Computed values

the gas-phase dissociative electron attachment e⁻ + PH2(NCO) → PH(NCO)⁻ + H; ωB97M-V//ωB97X-D3(BJ) (remark: not checked against measurements); thermochemical threshold at 0 K 1.69 eV
the gas-phase ion-pair formation e⁻ + TiCl3(acac) → TiCl2(acac)⁺ + Cl⁻ + e⁻, acac: acetylacetonato; r2SCAN-D4//ωB97X-D3(BJ) (remark: not checked against measurements); thermochemical threshold at 0 K 6.38 eV
electron-induced breakup of a free Ir(NH3) molecule into atomic iridium, the NH3⁺ cation and 2 outgoing electrons; PBE0-D3(BJ)//ωB97X-D3(BJ) (remark: not checked against measurements); thermochemical threshold at 0 K 10.96 eV
gas-phase ion-pair formation e⁻ + GaMe(iPr) → GaMe⁺ + iPr⁻ + e⁻; ωB97M-V//ωB97X-D3(BJ) (remark: not checked against measurements); thermochemical threshold at 0 K 9.07 eV
electron-induced heterolytic cleavage SeOF4 → SeF4⁺ + O⁻ in the gas phase; CCSD(T)//ωB97X-D3(BJ) (remark: not checked against measurements); thermochemical threshold at 0 K 13.06 eV
electron-induced heterolytic cleavage CuBr2 → CuBr⁺ + Br⁻ in the gas phase; PBE0-D3(BJ)//ωB97X-D3(BJ) (remark: not checked against measurements; the double hybrid and the other functionals disagree); thermochemical threshold at 0 K 8.53 eV
gas-phase ion-pair formation e⁻ + InMe(OSiMe3) → InMe⁺ + OSiMe3⁻ + e⁻; B2GP-PLYP-D3(BJ)//ωB97X-D3(BJ) (remark: not checked against measurements); thermochemical threshold at 0 K 7.11 eV
SiO⁺ + OH + 2e⁻ channel in electron ionization of gas-phase SiO(OH); B2GP-PLYP-D3(BJ)//ωB97X-D3(BJ) (remark: not checked against measurements); thermochemical threshold at 0 K 14.22 eV